DFT results

| Formula | Symmetry | System | Functional | Result |
|---|---|---|---|---|
| TiTaAl6 | P4/mmm | biaxially strained by +1% in the (001) plane | PBE | lattice parameter along the a axis 3.887 Å; lattice constant c 8.580 Å |
| LiNiO2 | I41/amd | Ge atom occupying a Ni lattice site (GeNi), 12.5% Ge substitution | PBE | lattice parameter along the a axis 4.022 Å; lattice constant c 8.410 Å; average distance from the dopant site to its 6 nearest neighbors 1.933 Å; volume change per atom 1.602 % |